DFT results

Compound  Symmetry  Case  Method  Remark  Result  lab value
GaAlNSb  P3m1  -  r2SCAN  doubtful  electronic DOS in a window of about ±0.2 eV centered on the Fermi energy 0.267 states/eV per atom; mean Fermi speed 8.154 10⁵ m/s  -
calcium iridate  Cmcm  -0.5% (001) biaxial strain  RPBE  -  electronic DOS in a window of about ±0.2 eV centered on the Fermi energy 0.598 states/eV per atom; spin polarization near the Fermi level -8.33 %; largest single-site spin moment (m_max) 0.297 μ_B  -
CoNi₃Ge₂Si₂  Pm  -  r2SCAN  -  electronic DOS in a window of about ±0.2 eV centered on the Fermi energy 0.284 states/eV per atom  -
Al3Co  Imm2  -  WC  -  electronic DOS in a window of about ±0.2 eV centered on the Fermi energy 0.345 states/eV per atom; mean Fermi speed 4.511 10⁵ m/s  -
ZrMoN₂  P-3m1  2.5 GPa  revTPSS  doubtful  electronic DOS in a window of about ±0.2 eV centered on the Fermi energy 0.301 states/eV per atom  -
InIr  Pm-3m  -  PBE  -  electronic DOS in a window of about ±0.2 eV centered on the Fermi energy 0.591 states/eV per atom; mean Fermi speed 3.193 10⁵ m/s  -
L12 PdCu₃  -  -1% (111) biaxial strain  WC  -  electronic DOS in a window of about ±0.2 eV centered on the Fermi energy 0.372 states/eV per atom; mean Fermi speed 6.351 10⁵ m/s; energy difference ΔE with respect to the unstrained lattice 2.944 meV atom⁻¹; direction-averaged in-plane stress σ_ip (positive for tension) -3.225 GPa  -
CsCl-type MgSc  -  ε_[110] = +0.8%, uniaxial  PBEsol  -  electronic DOS in a window of about ±0.2 eV centered on the Fermi energy 1.234 states/eV per atom; mean Fermi speed 3.154 10⁵ m/s; energy difference ΔE with respect to the unstrained lattice 0.261 meV atom⁻¹; uniaxial stress σ (positive in tension) 0.566 GPa  -
Ti₂CS₂  I4/mmm  +1% (001) biaxial strain  LDA  doubtful  electronic DOS in a window of about ±0.2 eV centered on the Fermi energy 0.300 states/eV per atom  -
cesium titanium trichloride  P6₃/mmc  -1% (0001) biaxial strain  PBE  -  electronic DOS in a window of about ±0.2 eV centered on the Fermi energy 0.533 states/eV per atom; spin polarization near the Fermi level 87.50 %; energy difference ΔE with respect to the unstrained lattice 0.861 meV atom⁻¹; direction-averaged in-plane stress σ_ip (positive for tension) -0.295 GPa  -
ZrTa₂  I4/mmm  ε_[001] = +3%, uniaxial  rSCAN  -  electronic DOS in a window of about ±0.2 eV centered on the Fermi energy 1.216 states/eV per atom  -
FePt₃B₄  Cm  -  PW91  -  electronic DOS in a window of about ±0.2 eV centered on the Fermi energy 0.310 states/eV per atom; spin polarization near the Fermi level 20.54 %; largest single-site spin moment (m_max) 0.393 μ_B  -
ZrSnSe₂Te₂  -  freestanding sheet, biaxial in-plane strain ε = +3%  r2SCAN  -  electronic DOS in a window of about ±0.2 eV centered on the Fermi energy 0.199 states/eV per atom; energy difference ΔE with respect to the unstrained lattice 13.06 meV atom⁻¹; mean normal membrane stress (tension positive) 1.083 N/m  -
InAlB₂N₄  P-6m2  -  LDA  doubtful  electronic DOS in a window of about ±0.2 eV centered on the Fermi energy 0.089 states/eV per atom  -
half-Heusler MgCuSb  F-43m  +1.5% (001) biaxial strain  PBEsol  -  electronic DOS in a window of about ±0.2 eV centered on the Fermi energy 0.149 states/eV per atom; energy difference ΔE with respect to the unstrained lattice 3.420 meV atom⁻¹; direction-averaged in-plane stress σ_ip (positive for tension) 1.827 GPa; mean Fermi speed 6.577 10⁵ m/s  -
TaW2Mo3  Pm  -  r2SCAN  -  electronic DOS in a window of about ±0.2 eV centered on the Fermi energy 0.414 states/eV per atom  -
InGa₂AlSe₆  R3  -  PBEsol  doubtful  electronic DOS in a window of about ±0.2 eV centered on the Fermi energy 0.021 states/eV per atom  -
Pd₄AuAgSn₄  Pm  +3% [100]/[010] shear strain  LDA  -  electronic DOS in a window of about ±0.2 eV centered on the Fermi energy 0.343 states/eV per atom; energy difference ΔE with respect to the unstrained lattice 1.004 meV atom⁻¹; shear stress σ_s 0.598 GPa  -
SbVSe₄  P-6m2  ε_[11-20] = +1%, uniaxial  r2SCAN  -  electronic DOS in a window of about ±0.2 eV centered on the Fermi energy 0.335 states/eV per atom; spin polarization near the Fermi level 22.68 %; largest single-site spin moment (m_max) 1.250 μ_B  -
InNbS₄  R-3m  10 GPa  LDA  doubtful  electronic DOS in a window of about ±0.2 eV centered on the Fermi energy 0.496 states/eV per atom  -
MnFePd₃Ni₃  Pmm2  -  vdW-DF  -  electronic DOS in a window of about ±0.2 eV centered on the Fermi energy 0.694 states/eV per atom; spin polarization near the Fermi level -44.90 %; largest single-site spin moment (m_max) 3.556 μ_B  -
fcc nickel  -  -  PBE+rVV10L  -  electronic DOS in a window of about ±0.2 eV centered on the Fermi energy 1.672 states/eV per atom; mean Fermi speed 2.792 10⁵ m/s; spin polarization near the Fermi level -79.23 %; G_Hill 97.38 GPa; Young's modulus (Voigt–Reuss–Hill average) 252.3 GPa; elastic constant C11 285.5 GPa  shear modulus 78.5 GPa (fcc), Young's modulus 210 GPa (approximate), C11 250 GPa (298 K)
In4NPAs2  R3m  -  LDA  -  electronic DOS in a window of about ±0.2 eV centered on the Fermi energy 0.090 states/eV per atom  -
Pd₂GeSi  Pmc2₁  +1.8% [001]/[100] shear strain  PBE  -  electronic DOS in a window of about ±0.2 eV centered on the Fermi energy 0.283 states/eV per atom  -
hafnium nitride  F-43m  +2% (110) biaxial strain  PBEsol  -  electronic DOS in a window of about ±0.2 eV centered on the Fermi energy 0.329 states/eV per atom; mean Fermi speed 7.340 10⁵ m/s; energy difference ΔE with respect to the unstrained lattice 12.03 meV atom⁻¹; direction-averaged in-plane stress σ_ip (positive for tension) 6.920 GPa  -
YReRu2Si2  Cmmm  -  LDA  -  electronic DOS in a window of about ±0.2 eV centered on the Fermi energy 0.830 states/eV per atom  -
YHf₂Zr  Pmm2  ε_[001] = +3.6%, uniaxial  PBEsol  -  electronic DOS in a window of about ±0.2 eV centered on the Fermi energy 0.882 states/eV per atom; mean Fermi speed 2.781 10⁵ m/s; energy difference ΔE with respect to the unstrained lattice 10.92 meV atom⁻¹; uniaxial stress σ (positive in tension) 3.933 GPa  -
Ge₇C  P-43m  -  LDA  -  electronic DOS in a window of about ±0.2 eV centered on the Fermi energy 0.100 states/eV per atom  -
TiMoN₂  P-3m1  +1.5% (0001) biaxial strain  AM05  doubtful  electronic DOS in a window of about ±0.2 eV centered on the Fermi energy 0.326 states/eV per atom  -
tungsten triselenide  P4/nmm  -  WC  doubtful  electronic DOS in a window of about ±0.2 eV centered on the Fermi energy 0.301 states/eV per atom  -
Ti₂CoCu  P4mm  -  r2SCAN  -  electronic DOS in a window of about ±0.2 eV centered on the Fermi energy 0.830 states/eV per atom; mean Fermi speed 2.462 10⁵ m/s; spin polarization near the Fermi level -33.92 %; largest single-site spin moment (m_max) 1.304 μ_B  -
Sr₂RuFeO₆  P4/mmm  ε_[110] = +0.75%, uniaxial  revPBE+U  doubtful: the cell isn't fully relaxed  electronic DOS in a window of about ±0.2 eV centered on the Fermi energy 0.620 states/eV per atom; spin polarization near the Fermi level 8.16 %; largest single-site spin moment (m_max) 4.253 μ_B; energy difference ΔE with respect to the unstrained lattice 14.70 meV atom⁻¹; uniaxial stress σ (positive in tension) 1.800 GPa  -